Simulation summary

formula; symmetry; system; method; remark; result
Ag3Cl2Br; P-6m2; -; revPBE+D3(BJ); -; lowest Γ-point phonon frequency excluding acoustic modes (imaginary reported as negative) 12.94 cm^-1
LuYO3; R-3c; same cell size and shape as LaLuO3; PBE; -; "mean nearest-neighbour (NN) spacing 2.208 angstrom; average distance from the Y site to its 3 nearest neighbors 2.200 angstrom"
La2ScAlO6; I4/m; +1.5% biaxial strain in the (100) plane, other dimensions held; PBEsol; -; "mean nearest-neighbour (NN) spacing 2.052 angstrom; shortest Sc–X distance (X in the first shell) 2.070 angstrom; longest Sc bond length in the first coordination shell 2.093 angstrom"
ZrWN2; P4/mmm; -; LDA; -; "density of electronic states g(E) within roughly 0.2 eV on either side of the Fermi level 0.507 states/eV per atom; average electron speed at the Fermi level 6.235 10⁵ m/s"
KTi2TaO6; P4mm; at 15 GPa; r2SCAN; not the ground state; total magnetic moment per atom 0.2 μB per atom
W3TaC2; P6_3/mmc; at 12 GPa; PBE; -; density of electronic states g(E) within roughly 0.4 eV on either side of the Fermi level 0.646 states/eV per atom
Bi2Na3; C2/c; -; r2SCAN; doubtful; density of electronic states g(E) within roughly 0.2 eV on either side of the Fermi level 0.281 states/eV per atom
TiGe; F-43m; -; HSEsol; doubtful: the step to a band edge, which was taken from another method's bands, may not hold here; calculated direct band gap 0.800 eV
Ti3NbO8; C2/m; [100] axis strained uniaxially by -2.4%; PBE; -; average volume per atom 11 A^3/atom
Mg3B5C; Amm2; +1.2% biaxial strain in the (010) plane; vdW-DF-cx; -; calculated E_g 0.0 eV
SnZrHfS6; P3m1; +0.75% (0001) biaxial strain; vdW-DF-cx; -; calculated direct band gap 1.368 eV
ordered PtGe0.5Si0.5; Pmn2_1; -; PBEsol; -; "lattice parameter a 3.627 angstrom; unit-cell parameter b 5.710 angstrom; unit cell dimension c 5.999 angstrom; volumetric mass density 13.12 g/cm^3; mean nearest-neighbour (NN) spacing 2.459 angstrom; shortest Pt–X distance (X in the first shell) 2.420 angstrom"